{"formula": "bare W(110) versus amorphous Si3N4 with 4.3 NH2 and 4.3 NH per nm²", "case": "initial uptake of Mo(CO)6 after the inhibitor 3-hexyne (100 Pa; a full layer wherever it stays), precursor at 10 Pa", "xc": "transition-state theory on optB88-vdW//r2SCAN+rVV10 (no better than guessing on published processes)", "remark": "r2SCAN+rVV10 missed its lab check on sticking probabilities; first steps on ideal surfaces, not a film's selectivity; one patch of a glass that a learned potential made; the limits are for a further step that takes 1 s or no time; the slab has a lower form; this approach missed its lab check on selectivity; uptake on W(110) is rough", "lower limit of log10 of the uptake rate on W(110) over that on Si3N4 (350 °C)": -17.1, "upper limit of log10 of the uptake rate on W(110) over that on Si3N4 (350 °C)": -15.7}